DFT results

r2SCAN run on α-zirconium diiodide (P21/m), 2D form, layer count 4 finished: calculated band gap = 0.3 eV; vs measured: bulk ZrI2 (α (β-MoTe2 type), P21/m): band gap = 0.1 eV (approximate, electrical)
PBEsol run on cubic IrSr2(1 1 0) surface (Fm-3m), 10.1 Å thick finished: surface energy = 0.7 J/m²
r2SCAN run on monoclinic lead dioxide(0 0 1) surface (C2/m), 8.4 Å thick finished: electron affinity = 7.3 eV
r2SCAN run on ScTiPd3Au4 (Cm) finished: volume = 16 Å³ per atom
PBEsol run on Ta2V2Si4As3P (I4mm) finished: formation energy = -0.6 eV per atom
HISS+SOC run on tetragonal iridium oxide (P42/mnm) finished: density of states within about 0.4 eV of the Fermi level = 0.233 states/eV per atom
PET-OMat-S (machine-learned potential) run on TiMo2Si5Ge (C2) finished: formation energy = -0.4 eV per atom
PBEsol run on CsIF (I4/mmm), (110) surface, 12.3 Å film finished: surface energy = 0.1 J/m²
r2SCAN run on zinc aluminate spinel (Fd-3m), Ir substitutional on Al (IrAl), site fraction 1/8 finished: substitution energy = 7.0 eV
HSE06 run on monoclinic Al3As2In2P3(0 1 0) surface (Cm), 4.0 Å thick finished: ionization energy = 6.1 eV
r2SCAN run on triclinic Cd4Mg3O8Zn (P1) finished: density = 5.340 g/cm³, mean distance to the nearest neighbour = 2.024 Å, lattice constant a = 5.866 Å, lattice constant b = 6.732 Å, lattice constant c = 6.854 Å, mean distance from Zn to its 4 nearest neighbours = 1.990 Å
PBEsol run on RbLi2BiCl6 (R-3) finished: formation energy = -1.6 eV per atom
HSE06+D3(BJ) run on stibioclaudetite (AsO3Sb) finished: calculated widest gap near the Fermi level = 4.461 eV, calculated gap between filled and empty levels = 4.461 eV
HISS run on Hf5VRu4 (P4/mmm), (110) surface, 4.5 Å film (remark: not the ground state; doubtful) finished: calculated band gap = 0.0 eV
HSE06 run on Ba3Pt7Cu2 (R-3m), neutral Pt-on-Cu antisite, 36-atom cell finished: density of states within about 0.4 eV of the Fermi level = 0.318 states/eV per atom
PBEsol run on InSn2Te3 (P-3m1) finished: volume = 30 Å³ per atom
AM05 run on rhombohedral Pd3RhTe6 (R3), neutral H interstitial (H_i), 30-atom simulation cell finished: density of states within about 0.4 eV of the Fermi level = 0.523 states/eV per atom
HSE06 run on monoclinic CuFe3Sb4Te4 (Pm) (remark: not the ground state) finished: magnetic moment = 0.7 μB per atom
HSE06 run on Sc3InO (R-3m), S substituting for O, 1 in 7 (remark: doubtful: it includes the strain energy of another functional's geometry) finished: substitution energy = 2.7 eV
HSE12 run on monoclinic Ba6F2NO3 (C2/m), La substitutional on Ba (LaBa) (site 2 of 2), site fraction 1/18 finished: density of states within about 0.4 eV of the Fermi level = 0.201 states/eV per atom
HSE06 run on trigonal CrMo2N4V (P3m1), Ti substitutional on vanadium (Ti_V), site fraction 1/4 finished: density of states within about 0.4 eV of the Fermi level = 0.221 states/eV per atom, spin polarisation near the Fermi level = -4.39 %, net spin moment of the cell = 5.618 μB, largest spin moment on one atom = 2.328 μB
r2SCAN run on yttrium molybdenum boride YMoB₄ (No. 55), zinc on the boron site (site 3 of 4), 1 out of 32 finished: lattice constant a = 6.092 Å, lattice constant b = 11.74 Å, lattice constant c = 3.620 Å, mean distance from the doped site to its 3 nearest neighbours = 2.018 Å, change in volume per atom = 1.923 %
PBEsol+D3(BJ) run on triclinic AsI5Pb4 (P-1), neutral native As interstitial (As_i), 30 atoms per supercell, pure elements as reference (remark: doubtful: it includes the strain energy of another functional's geometry) finished: formation energy = 0.8 eV
r2SCAN run on tetragonal ScTeZr (P4/nmm), Hf substitutional on Sc (HfSc), site fraction 1/8 finished: lattice constant a = 4.112 Å, lattice constant c = 8.033 Å, mean distance from the doped site to its 5 nearest neighbours = 2.975 Å, change in volume per atom = -0.569 %